First-principles data

When CdHg4Se6Zn (Cm) is calculated with PBEsol, the lowest zone-center optical phonon frequency (negative if imaginary) is 22.89 1/cm.

We ran PET-OMAD-S (machine-learned potential) on silicon-II (uniaxial strain ∥ [110]: -1.2%) and found that its lowest zone-center optical phonon frequency (negative if imaginary) is 142.1 1/cm.

We ran PBE on AlGaNP (P3m1) (+1.6% biaxial (0001) strain at constant perpendicular cell length) and found that its lowest zone-center optical phonon frequency (negative if imaginary) is 77.53 1/cm.

When GeO2 (I41/amd) is calculated with PBEsol, the lowest zone-center optical phonon frequency (negative if imaginary) is 192.0 1/cm.

We ran MACE-MPA-0 (machine-learned potential) on Hf2NbS8Zr (P-4m2) and found that its lowest zone-center optical phonon frequency (negative if imaginary) is -26.68 1/cm.

When cubic aluminum nitride (F-43m) (+2% biaxial (111) strain at constant perpendicular cell length) is calculated with PBEsol, the lowest zone-center optical phonon frequency (negative if imaginary) is 609.0 1/cm.

When a freestanding sheet of gallium selenide is calculated with vdW-DF2, the lowest zone-center optical phonon frequency (negative if imaginary) is 53.59 1/cm.

We ran r2SCAN on Al2BGaN4 (Pm) and found that its lowest zone-center optical phonon frequency (negative if imaginary) is -172.3 1/cm.

When C4Mo3Ta (Cmmm) is calculated with PET-OMAD-S (machine-learned potential), the lowest zone-center optical phonon frequency (negative if imaginary) is -182.0 1/cm.

When AlB2-type MgB2 (P6/mmm) is calculated with PBE, the lowest zone-center optical phonon frequency (negative if imaginary) is 332.4 1/cm.

When L10 NiZn is calculated with PBE, the lowest zone-center optical phonon frequency (negative if imaginary) is 206.2 1/cm.

When ThSb2 (P4/nmm) (-0.75% biaxial strain in the (110) plane) is calculated with r2SCAN, the lowest zone-center optical phonon frequency (negative if imaginary) is 48.68 1/cm.

When a freestanding sheet of MoSeTe (in-plane εxx = εyy = -1.2%) is calculated with Stillinger-Weber (force field), the lowest zone-center optical phonon frequency (negative if imaginary) is 136.5 1/cm.

We ran PBE on CdEuSTe (R3m) and found that its lowest zone-center optical phonon frequency (negative if imaginary) is 43.72 1/cm.

When anatase-type zirconium dioxide (I4_1/amd) is calculated with PET-OMAD-S+D3(BJ) (machine-learned potential), the lowest zone-center optical phonon frequency (negative if imaginary) is 115.0 1/cm.

When GeSi3Sn6 (Cm) is calculated with SevenNet-0 (machine-learned potential), the lowest zone-center optical phonon frequency (negative if imaginary) is 39.20 1/cm.